Calculated properties

Crystal, Space group, Theory, Result
Sr₂Sc₂Sb₂S, I4/mmm, r²SCAN, mean spins with what they induce (Sc) 0.61 μB
Rb2Na(O2)4, C2/m, r²SCAN, interband ε2 (0.5 eV) 6.7; interband ε2 (0.75 eV) 1.3; interband ε2 (1 eV) 2.1; interband ε2 (1.25 eV) 1.4; interband ε2 (1.5 eV) 0.16; interband ε2 (2 eV) 0.00
C₉H₁₁Cl₂NO₂, C2/m, r2SCAN+rVV10, nearest neighbours (H–N) 1.03 Å; nearest neighbours (C–H) 1.09 Å; nearest neighbours (C–O) 1.23 Å; nearest neighbours (C–N) 1.34 Å; nearest neighbours (C–C) 1.52 Å; nearest neighbours (C–Cl) 1.79 Å
TiPt3, P63/mmc, r²SCAN, colour CIELAB (L*) 83; colour CIELAB (a*) 1; colour CIELAB (b*) 0.00; colour CIELAB (C*) 1